DFT results

antifluorite Li<sub>2</sub>O, Mo replacing Li (MoLi), 1 in every 32 substituted; Hartree-Fock; calculated largest spacing between adjacent energy levels near the Fermi level: 9.513 eV; calculated ε(lowest unoccupied) − ε(highest occupied): 9.513 eV [measured: undoped Li2O (Fm-3m): band gap 8.0 eV (single crystal)]
Rh<sub>2</sub>CuAl<sub>8</sub> intermetallic (C2/m), (010) facet, 6.8 Å thick film; HISS; calculated bandgap: 0.00 eV
ScCoZn intermetallic (P31m), neutral antisite Co on the Zn sublattice (CoZn), periodic cell with 27 atoms; r²SCAN; density of states within about 0.4 eV of the Fermi energy: 0.688 states/eV per atom; spin polarization near E<sub>F</sub>: -17.12 %; total spin magnetic moment of the cell: 6.761 Bohr magnetons; maximum spin magnetic moment on a single atom: 1.758 Bohr magnetons
Fe<sub>7</sub>Pt<sub>6</sub> intermetallic (R-3m), (10-11) facet, 12.2 Å thick film; GGA-PBEsol; density of states within about 0.2 eV of the Fermi energy: 0.827 states/eV per atom; spin polarization near E<sub>F</sub>: -35.58 %; maximum spin magnetic moment on a single atom: 3.119 Bohr magnetons
Ti2NbSn (Ama2); r2SCAN+D3(BJ); atomic volume: 17.8 Å³/atom
Ca2CdO3 (P-3m1); r²SCAN; median of the optical transition energies: 8.696 eV
tetragonal SrTiO3 (I4/mcm), Rh substituting for Sr, 1 in 8; N12 (remark: doubtful: it includes the strain energy of another functional's geometry); substitution energy E<sub>sub</sub>: 8.97 eV
Cu<sub>2</sub>ZnSiSSe<sub>3</sub> (010) surface (Cm), 15.4 Å thick film; r²SCAN; electron affinity χ: 4.07 eV
hafnium titanium silicide (HfTiSi<sub>4</sub>) (F222), neutral vacancy on the Hf sublattice (VHf), periodic cell with 36 atoms; GGA-PBEsol; density of states within about 0.4 eV of the Fermi energy: 0.407 states/eV per atom
FeB-type ZrSi (110) surface, 9.9 Å thick film; GGA-PBEsol; surface energy: 2.06 J/m2
Co3Ir3MoW (P-6m2, hexagonal); r²SCAN; a-axis length: 5.365 Å; c lattice constant: 4.257 Å
lanthanum nickel bismuth antimonide (LaNi<sub>2</sub>BiSb) (P4/nmm); r²SCAN; formation energy per atom: -0.61 eV atom⁻¹
cesium rubidium cadmium antimonide (CsRbCd<sub>2</sub>Sb<sub>2</sub>) (P4mm), Te replacing Sb (TeSb) (site 1 of 2), 1 in every 8 substituted; r²SCAN; a-axis length: 5.054 Å; c lattice constant: 8.621 Å; mean distance between the dopant and its 4 nearest neighbours: 3.173 Å; relative change in volume per atom: 1.820 %
Y3CuAl3Si2 (P31m), Cd substituting for Al, 1 in 9; r2SCAN+SOC (remark: doubtful: it includes the strain energy of another functional's geometry); substitution energy E<sub>sub</sub>: 0.46 eV
Fe<sub>2</sub>Co<sub>5</sub>Ni<sub>5</sub> intermetallic (C2/m); vdW-DF-cx; density of states within about 0.4 eV of the Fermi energy: 1.084 states/eV per atom; spin polarization near E<sub>F</sub>: -57.79 %; maximum spin magnetic moment on a single atom: 2.713 Bohr magnetons
NbRh<sub>3</sub> intermetallic (Pm-3m), Si replacing Rh (SiRh), 4.17% Si doping; WC; density of states within about 0.4 eV of the Fermi energy: 0.570 states/eV per atom